With r2SCAN meta-GGA, we obtain for FeCoPd4 (P4/mmm, #123) a number of 3d electrons per iron atom in filled states of 6.5, an iron 3d band centre (filled states only, Fermi level at zero) of -3.45 eV, a number of 3d electrons per cobalt atom in filled states of 7.6, a cobalt 3d band centre (filled states only, Fermi level at zero) of -2.75 eV, a number of 4d electrons per palladium atom in filled states of 9.3 and a palladium 4d band centre (filled states only, Fermi level at zero) of -3.00 eV.
Calculations on MgPt3B (C2, #5) with r2SCAN meta-GGA yield a number of 5d electrons per platinum atom in filled states of 9.0, a platinum 5d band centre (filled states only, Fermi level at zero) of -3.51 eV, a number of 2p electrons per boron atom in filled states of 2.7 and a boron 2p band centre (filled states only, Fermi level at zero) of -5.09 eV.
Calculations on SrCa2Ir (Pnma, #62) with r2SCAN meta-GGA yield a number of 5d electrons per iridium atom in filled states of 8.9 and an iridium 5d band centre (filled states only, Fermi level at zero) of -1.86 eV.
With r²SCAN+rVV10, we obtain for Cs8Bi2S (Immm) a number of 5p electrons per cesium atom in filled states of 6.0, an occupied Cs 5p band center relative to the valence band maximum of -10.10 eV, a number of 6s electrons per bismuth atom in filled states of 1.8, an occupied Bi 6s band center relative to the valence band maximum of -8.87 eV, a number of 6p electrons per bismuth atom in filled states of 4.8 and an occupied Bi 6p band center relative to the valence band maximum of -0.40 eV.
Calculations on Ba2MgZnSb4 (I-4m2, #119) with r²SCAN+rVV10 yield a number of 5p electrons per barium atom in filled states of 6.0, a barium 5p band centre (filled states only, Fermi level at zero) of -13.67 eV, a number of 3d electrons per zinc atom in filled states of 10, a zinc 3d band centre (filled states only, Fermi level at zero) of -7.67 eV, a number of 5s electrons per antimony atom in filled states of 1.8 and an antimony 5s band centre (filled states only, Fermi level at zero) of -9.04 eV.
Calculations on BPSe4 (I222, #23) with r²SCAN+rVV10 yield a number of 2p electrons per boron atom in filled states of 2.3, a number of 3p electrons per phosphorus atom in filled states of 2.9, a number of 4p electrons per selenium atom in filled states of 4.2 and an occupied Se 4p band center relative to the valence band maximum of -2.84 eV.
Calculations on C6H5Cu2N5 (P21/c, #14) with r²SCAN+rVV10 yield a number of 3d electrons per copper atom in filled states of 9.6, an occupied Cu 3d band center relative to the valence band maximum of -1.55 eV, a number of 2p electrons per carbon atom in filled states of 2.5, an occupied C 2p band center relative to the valence band maximum of -5.69 eV, a number of 2p electrons per nitrogen atom in filled states of 3.6 and an occupied N 2p band center relative to the valence band maximum of -5.42 eV.
Calculations on C7H19Cl2N3OPtS (Cc, #9) with r²SCAN+rVV10 yield a number of 2p electrons per nitrogen atom in filled states of 3.5, an occupied N 2p band center relative to the valence band maximum of -4.58 eV, a number of 1s electrons per hydrogen atom in filled states of 0.6, an occupied H 1s band center relative to the valence band maximum of -5.63 eV, a number of 5d electrons per platinum atom in filled states of 8.6 and an occupied Pt 5d band center relative to the valence band maximum of -2.13 eV.
Calculations on Ba2LaIn3 (Cmmm, #65) with r2SCAN meta-GGA yield a number of 5s electrons per indium atom in filled states of 1.5, an indium 5s band centre (filled states only, Fermi level at zero) of -5.13 eV, a number of 5p electrons per indium atom in filled states of 2.4 and an indium 5p band centre (filled states only, Fermi level at zero) of -1.23 eV.
With r2SCAN meta-GGA, we obtain for Re3B (Cmcm, #63) a number of 5d electrons per rhenium atom in filled states of 5.9, a rhenium 5d band centre (filled states only, Fermi level at zero) of -3.78 eV, a number of 2p electrons per boron atom in filled states of 2.6 and a boron 2p band centre (filled states only, Fermi level at zero) of -5.35 eV.
With r2SCAN meta-GGA, we obtain for Pu2P3N7 (P21212, #18) a number of 2p electrons per nitrogen atom in filled states of 4.1 and an occupied N 2p band center relative to the valence band maximum of -5.05 eV.
With r²SCAN+rVV10, we obtain for Cs2ReI2Br4 (I4/mmm) a number of 5p electrons per cesium atom in filled states of 6.0, an occupied Cs 5p band center relative to the valence band maximum of -7.18 eV, a number of 5d electrons per rhenium atom in filled states of 5.3, an occupied Re 5d band center relative to the valence band maximum of -2.62 eV, a number of 5p electrons per iodine atom in filled states of 5.4 and an occupied I 5p band center relative to the valence band maximum of -1.41 eV.
With r2SCAN meta-GGA, we obtain for TiPt9Ga2 (P4/mmm) a number of 4p electrons per gallium atom in filled states of 2.1 and a gallium 4p band centre (filled states only, Fermi level at zero) of -5.00 eV.
With r2SCAN meta-GGA, we obtain for BaMg2PtGa (P4/mmm, #123) a number of 5p electrons per barium atom in filled states of 6.0, a barium 5p band centre (filled states only, Fermi level at zero) of -14.34 eV, a number of 5d electrons per platinum atom in filled states of 9.3, a platinum 5d band centre (filled states only, Fermi level at zero) of -4.05 eV, a number of 4s electrons per gallium atom in filled states of 1.5 and a gallium 4s band centre (filled states only, Fermi level at zero) of -6.54 eV.
Calculations on Na4MnTeO6 (C2) with r²SCAN+U yield a number of 3d electrons per manganese atom in filled states of 5.2, an occupied Mn 3d band center relative to the valence band maximum of -2.38 eV, a number of 5s electrons per tellurium atom in filled states of 0.7, an occupied Te 5s band center relative to the valence band maximum of -10.12 eV, a number of 5p electrons per tellurium atom in filled states of 1.3 and an occupied Te 5p band center relative to the valence band maximum of -6.12 eV.
With r2SCAN meta-GGA, we obtain for Sr2Pd6AuGe (C2/m, #12) a number of 4p electrons per germanium atom in filled states of 2.8 and a germanium 4p band centre (filled states only, Fermi level at zero) of -3.56 eV.
Calculations on La3MnWO6S3 (P63/m, #176) with r2SCAN meta-GGA yield a number of 5d electrons per tungsten atom in filled states of 3.0, an occupied W 5d band center relative to the valence band maximum of -6.10 eV, a number of 2p electrons per oxygen atom in filled states of 4.8, an occupied O 2p band center relative to the valence band maximum of -4.00 eV, a number of 3p electrons per sulfur atom in filled states of 4.7 and an occupied S 3p band center relative to the valence band maximum of -2.93 eV.
With r2SCAN meta-GGA, we obtain for La4CuN2 (Cmcm) a number of 5d electrons per lanthanum atom in filled states of 1.9, a lanthanum 5d band centre (filled states only, Fermi level at zero) of -1.90 eV, a number of 4f electrons per lanthanum atom in filled states of 0.2, a lanthanum 4f band centre (filled states only, Fermi level at zero) of -1.98 eV, a number of 3d electrons per copper atom in filled states of 9.7 and a copper 3d band centre (filled states only, Fermi level at zero) of -3.20 eV.
Calculations on V3MoRh4 (Pmma, #51) with r2SCAN meta-GGA yield a number of 3d electrons per vanadium atom in filled states of 3.8, a vanadium 3d band centre (filled states only, Fermi level at zero) of -1.93 eV, a number of 4d electrons per molybdenum atom in filled states of 5.2, a molybdenum 4d band centre (filled states only, Fermi level at zero) of -2.77 eV, a number of 4d electrons per rhodium atom in filled states of 8.2 and a rhodium 4d band centre (filled states only, Fermi level at zero) of -3.23 eV.
Calculations on C13H23ClO (P21, #4) with r²SCAN+rVV10 yield a number of 3p electrons per chlorine atom in filled states of 5.2 and an occupied Cl 3p band center relative to the valence band maximum of -2.32 eV.
Calculations on YAg4 (I4/m, #87) with r2SCAN meta-GGA yield a number of 4d electrons per yttrium atom in filled states of 2.3, an yttrium 4d band centre (filled states only, Fermi level at zero) of -2.41 eV, a number of 4d electrons per silver atom in filled states of 9.8 and a silver 4d band centre (filled states only, Fermi level at zero) of -5.03 eV.
Calculations on La2Ni3Zn2 (C2/m) with r2SCAN meta-GGA yield a number of 5d electrons per lanthanum atom in filled states of 2.6, a lanthanum 5d band centre (filled states only, Fermi level at zero) of -2.30 eV, a number of 4f electrons per lanthanum atom in filled states of 0.2, a lanthanum 4f band centre (filled states only, Fermi level at zero) of -1.61 eV, a number of 3d electrons per nickel atom in filled states of 8.9 and a nickel 3d band centre (filled states only, Fermi level at zero) of -1.76 eV.
With r2SCAN meta-GGA, we obtain for YPd2GaSi (P4/nmm, #129) a number of 4p electrons per gallium atom in filled states of 2.2, a gallium 4p band centre (filled states only, Fermi level at zero) of -3.07 eV, a number of 3p electrons per silicon atom in filled states of 2.9 and a silicon 3p band centre (filled states only, Fermi level at zero) of -3.50 eV.
Calculations on YRu (P63/mmc, #194) with r2SCAN meta-GGA yield a number of 4d electrons per yttrium atom in filled states of 1.9, an yttrium 4d band centre (filled states only, Fermi level at zero) of -1.98 eV, a number of 4d electrons per ruthenium atom in filled states of 7.4 and a ruthenium 4d band centre (filled states only, Fermi level at zero) of -2.31 eV.